At the DFT-r2SCAN level, tetragonal AlB2Fe5Ta2 in P4/mbm shows a states at the Fermi level per eV per atom of its element (Ta 5d) of 0.10, a states at the Fermi level per eV per atom of its element (Fe 3d) of 0.56, a states at the Fermi level per eV per atom of its element (Al 3p) of 0.056 and a states at the Fermi level per eV per atom of its element (B 2p) of 0.048.
According to r2SCAN+rVV10, monoclinic Ba2Sb3Sn2 in C2/m has a states at the Fermi level per eV per atom of its element (Ba 5d) of 0.14, a states at the Fermi level per eV per atom of its element (Sn 5s) of 0.066, a states at the Fermi level per eV per atom of its element (Sn 5p) of 0.20, a states at the Fermi level per eV per atom of its element (Sb 5s) of 0.020 and a states at the Fermi level per eV per atom of its element (Sb 5p) of 0.17.